First-principles data

| formula | theory | remark | log₁₀(k_1/s⁻¹), forward step, per site with θ = 1 for each adsorbed reactant, T = 200 °C | log₁₀(k_1/s⁻¹), forward step, per site with θ = 1 for each adsorbed reactant, T = 300 °C | log₁₀(k_1/s⁻¹), forward step, per site with θ = 1 for each adsorbed reactant, T = 400 °C |
|---|---|---|---|---|---|
| the reaction Al(CH3)3* + RuCl4* → Al(CH3)3Cl* + RuCl3* on Al-terminated RuAl(100) | harmonic transition-state theory on r2SCAN+rVV10//rev-vdW-DF2 | the same calculation in rev-vdW-DF2 missed its lab check on barriers; close to its periodic image, so may depend on the cell's size; further bonds break past the saddle | 6.4 | 7.3 | 8.0 |